Crystal	Space group	Case	Theory	Remark	Isotropic ¹⁷⁷Hf hyperfine coupling a [MHz]	Axial ¹⁷⁷Hf hyperfine coupling b (A∥ = a + 2b) [MHz]
hafnium(IV) oxide (HfO2)	No. 29	Ti on the Hf site, charge -2, spin 1, about C1 symmetry, nucleus: Hf with 7 O at 2.06 to 2.23 Å, 3.38 Å from the atom with the most spin	hybrid DFT (HSE06)	hardly checked against measurements for such a metal; the electron may be partly the host's own; the isotropic part lacks core polarization	3.44	-0.11
ordered Hf0.5Zr0.5O2	No. 7	complex formed by Ti on the Hf site and Mg on the Hf site, polar orthorhombic phase, Hf and Zr in alternate (001) planes, charge -1, spin 1/2, about C1 symmetry, nucleus: Hf with 7 O at 2.02 to 2.28 Å, 2.28 Å from the atom with the most spin	DD-PBE0 on HSE06 geometries	this charge is never the stable one; the isotropic part lacks core polarization	-14.4	-0.73